ordered Mg0.25Hg0.75S0.75Se0.25 (space group Pm) ((001)-plane biaxial strain: -2%) was studied in SevenNet-0 (machine-learned potential), where its total energy per atom referenced to zero strain equals 4.032 meV per atom and its mean biaxial stress (tension positive) equals -1.204 GPa.

Within PET-OMAD-S (machine-learned potential), Li2TaAsO6 (space group R-3) is found to have a shear modulus (VRH average) of 107.0 GPa, a modulus of elasticity (Hill average) of 263.5 GPa, a single-crystal elastic constant C11 of 292.4 GPa, a single-crystal elastic constant C12 of 55.15 GPa, a single-crystal elastic constant C13 of 124.5 GPa and a single-crystal elastic constant C33 of 288.7 GPa.